Simulation summary

Within SevenNet-0 (machine-learned potential), Al3 As1 In1 Sb3 [R3m] is found to have a lowest optical phonon at the zone centre (negative if imaginary) of 36.31 cm⁻¹. Within HSE06 hybrid DFT, TiIr [Cmmm] (+1.5% biaxial strain in the (001) plane, other dimensions held) is found to have a lowest optical phonon at the zone centre (negative if imaginary) of 102.6 cm⁻¹. Within rVV10, Cl6 Mg1 Zn2 [C2/m] is found to have a lowest optical phonon at the zone centre (negative if imaginary) of 57.37 cm⁻¹. Within MACE-MPA-0 (machine-learned potential), Al3 As1 In1 N3 [R3m] (ε_biax = +1.5% in the (0001) plane, all other strains zero) is found to have a lowest optical phonon at the zone centre (negative if imaginary) of 72.97 cm⁻¹. Within r2SCAN meta-GGA, Cu1 Sn1 Zr2 [P4/mmm] (using the Ti₂CuSn cell parameters) is found to have a lowest optical phonon at the zone centre (negative if imaginary) of 152.1 cm⁻¹. Ge1 In1 La2 [Amm2] was studied in DFT (PBEsol), where its lowest optical phonon at the zone centre (negative if imaginary) equals 76.49 cm⁻¹, its electron-phonon coupling constant λ equals 0.537 and its electrons' mean free path at 300 K equals 2.198 nm. C2 In2 Mn3 V1 [P3m1] was studied in r2SCAN meta-GGA, where its lowest optical phonon at the zone centre (negative if imaginary) equals 65.17 cm⁻¹. Within r2SCAN meta-GGA, SrCuSeF [P4/nmm] (+2% uniaxial strain along [110]) is found to have a lowest optical phonon at the zone centre (negative if imaginary) of 35.31 cm⁻¹.